HSE06 run on CaBaCsH3S [P4/nmm, #129] finished: calculated minimum direct energy gap = 1.91 eV, calculated E_g (with SOC) = 1.91 eV
r²SCAN run on Ta7MoN8 [P-6] finished: E_f = -1.20 eV atom⁻¹